gallium phosphide, P monovacancy (V_P), charge -2, spin 1/2, about C2 symmetry, nucleus: P with 4 Ga at 2.35 to 2.56 Å, 2.56 Å from the atom with the most spin, mean of 2 alike
functional: HSE06 hybrid DFT
remark: this charge is never the stable one; the isotropic part lacks core polarization
isotropic hfcc a(³¹P): 255 MHz
³¹P anisotropic hyperfine coupling constant b (A∥ = a + 2b): 11.9 MHz